CrNb9 (#123), on the lattice of TiNb9 by GGA-PBEsol => mean density of states in a window of roughly ±0.2 eV centred on EF 1.479 states/eV per atom